bare C54-TiSi2(001), recoil ejection of Si from the surface, kick along the outward normal to the Si atom, which has 4 Si-Ti and 3 Si-Si bonds to the surface and is outermost, 1.57 nm² cell at 0 K, one trajectory after a recoil of 5.949 eV; r2SCAN molecular dynamics; elevation of Si relative to its starting height at an elapsed time of 80.44 fs 3.50 Å; elevation of Si relative to its starting height at an elapsed time of 107.01 fs 4.05 Å; elevation of Si relative to its starting height at an elapsed time of 138.81 fs 4.53 Å